Within r²SCAN, Co (P6/mmm) is found to have a Co–Co nearest-neighbor distance of 2.27 Å.
Within r²SCAN, H1 La1 S1 (P63/mmc, no. 194) is found to have a NN La–H separation of 2.34 Å and a NN La–S separation of 3.02 Å.
Within r2SCAN+rVV10, ordered CdTe0.5S0.5 (P3m1, no. 156) is found to have a NN Cd–S separation of 2.53 Å and a NN Cd–Te separation of 2.77 Å.
Within r²SCAN, Tl (P63/mmc, no. 194) is found to have a Tl–Tl nearest-neighbor distance of 3.45 Å.
Br4 Eu1 Pb1 (R-3m, no. 166) was studied in r2SCAN+rVV10, where its NN Eu–Br separation equals 3.01 Å and its NN Pb–Br separation equals 3.04 Å.
Within r²SCAN, As2 Mg1 Pd8 (Cm, no. 8) is found to have a NN Pd–As separation of 2.47 Å and a NN Mg–Pd separation of 2.67 Å.
Zr3Ru2Ga4 (C2/m) was studied in r²SCAN, where its NN Ru–Ga separation equals 2.45 Å, its NN Zr–Ru separation equals 2.79 Å and its NN Zr–Ga separation equals 2.85 Å.
RbMnAuS2 (Cmme) was studied in r2SCAN+rVV10, where its NN Au–S separation equals 2.33 Å, its NN Mn–S separation equals 2.42 Å and its NN Rb–S separation equals 3.37 Å.
B4 Mn1 Sc1 (P6/mmm, no. 191) was studied in r²SCAN, where its B–B nearest-neighbor distance equals 1.77 Å, its NN Mn–B separation equals 2.32 Å and its NN Sc–B separation equals 2.49 Å.
K2 Np3 O14 Te2 (P-1, no. 2) was studied in r2SCAN+U, where its NN Np–O separation equals 1.78 Å, its NN Te–O separation equals 1.87 Å and its NN K–O separation equals 2.76 Å.
Cu1 Ir1 Ni6 (P4/mmm, no. 123) was studied in r²SCAN, where its NN Ni–Cu separation equals 2.48 Å, its Ni–Ni nearest-neighbor distance equals 2.48 Å and its NN Ni–Ir separation equals 2.52 Å.
Within r2SCAN+rVV10, As1 F10 H1 Pb2 (P-1, no. 2) is found to have a NN H–F separation of 1.14 Å, a NN As–F separation of 1.73 Å and a NN Pb–F separation of 2.32 Å.
Within r²SCAN, Hg2 Mo2 O7 (P2/c, no. 13) is found to have a NN Mo–O separation of 1.71 Å and a NN Hg–O separation of 2.11 Å.
Dy3 Rb3 S8 Zr1 (R-3m, no. 166) was studied in r2SCAN+rVV10, where its NN Zr–S separation equals 2.60 Å, its NN Dy–S separation equals 2.72 Å and its NN Rb–S separation equals 3.29 Å.
Within r²SCAN, O8 Re1 Sm3 (P21/c, no. 14) is found to have a NN Re–O separation of 1.80 Å and a NN Sm–O separation of 2.23 Å.
Within r²SCAN, Nb5In2 (C2/m) is found to have a Nb–Nb nearest-neighbor distance of 2.77 Å and a NN Nb–In separation of 2.95 Å.
Fe5 Ir2 Rh1 (I4/mmm, no. 139) was studied in r²SCAN, where its Fe–Fe nearest-neighbor distance equals 2.58 Å, its NN Fe–Ir separation equals 2.58 Å and its NN Fe–Rh separation equals 2.58 Å.
Within r2SCAN+rVV10, Cs2 Cu1 Se4 V1 (Fddd, no. 70) is found to have a NN V–Se separation of 2.30 Å, a NN Cu–Se separation of 2.40 Å and a NN Cs–Se separation of 3.58 Å.
Within r2SCAN+U, O6 Sc1 V2 Zr1 (P1, no. 1) is found to have a NN V–O separation of 1.99 Å, a NN Sc–O separation of 2.03 Å and a NN Zr–O separation of 2.03 Å.
Within r²SCAN, Cs7 Nb1 O24 S6 (R-3, no. 148) is found to have a NN S–O separation of 1.46 Å, a NN Nb–O separation of 1.97 Å and a NN Cs–O separation of 2.97 Å.
Li3Zn2PtO6 (C2/m) was studied in r²SCAN, where its NN Pt–O separation equals 1.99 Å, its NN Zn–O separation equals 2.10 Å and its NN Li–O separation equals 2.11 Å.
Al1 Zr5 (P4/mmm, no. 123) was studied in r²SCAN, where its NN Zr–Al separation equals 2.99 Å and its Zr–Zr nearest-neighbor distance equals 3.17 Å.
Within r2SCAN+U, In2 Mn1 O6 Pa1 (R3, no. 146) is found to have a NN In–O separation of 2.13 Å, a NN Mn–O separation of 2.19 Å and a NN Pa–O separation of 2.23 Å.
Within r²SCAN, Ge1 La2 Ni4 P3 (P4mm, no. 99) is found to have a NN Ni–P separation of 2.26 Å, a NN Ni–Ge separation of 2.37 Å, a NN La–Ni separation of 3.12 Å and a NN La–P separation of 3.12 Å.
NiRh5 (Pmmm) was studied in r²SCAN, where its Rh–Rh nearest-neighbor distance equals 2.55 Å and its NN Ni–Rh separation equals 2.61 Å.
Cd2 Rb2 Se1 Te2 (C2/m, no. 12) was studied in r2SCAN+rVV10, where its NN Cd–Se separation equals 2.59 Å, its NN Cd–Te separation equals 2.86 Å and its NN Rb–Se separation equals 3.34 Å.
As1 Cl3 Eu2 Yb1 (P4/mmm, no. 123) was studied in r2SCAN+rVV10, where its NN Eu–Cl separation equals 2.88 Å and its NN Yb–As separation equals 2.88 Å.
Pt1 Ru3 Y2 (R-3m, no. 166) was studied in r²SCAN, where its Ru–Ru nearest-neighbor distance equals 2.61 Å, its NN Ru–Pt separation equals 2.72 Å and its NN Y–Pt separation equals 3.08 Å.
Within r²SCAN, Pt9 Sb1 Zn2 (P4/mmm, no. 123) is found to have a NN Pt–Zn separation of 2.73 Å, a Pt–Pt nearest-neighbor distance of 2.75 Å and a NN Pt–Sb separation of 2.78 Å.
Within r²SCAN, Ta2V4C3As3 (C2/c) is found to have a NN V–C separation of 2.08 Å, a NN Ta–C separation of 2.15 Å and a NN V–As separation of 2.56 Å.
Within r²SCAN, Ni4 Sc1 Ti3 (R-3m, no. 166) is found to have a NN Ti–Ni separation of 2.36 Å and a NN Sc–Ni separation of 2.77 Å.
Within r²SCAN, Br1 Gd3 O8 Si2 (Ima2, no. 46) is found to have a NN Si–O separation of 1.61 Å, a NN Gd–O separation of 2.25 Å and a NN Gd–Br separation of 2.91 Å.